formula; symmetry; theory; result
Na3PbF7; Cm; r²SCAN; mean atomic volume 14.0 Å³/atom
SrFeAuP; P4/nmm; r²SCAN; "logarithmic volume derivative of the magnetic moment 0.89; bulk modulus B 68.8 GPa"
YMgRhIn3; Pmma; r²SCAN; "elastic stiffness constant C11 105 GPa; elastic stiffness constant C12 73.3 GPa; elastic stiffness constant C13 53.0 GPa; elastic stiffness constant C22 109 GPa; elastic stiffness constant C23 60.5 GPa; elastic stiffness constant C33 141 GPa"
RuTeSe; P21/c; r²SCAN; computed VBM–CBM gap 0.73 eV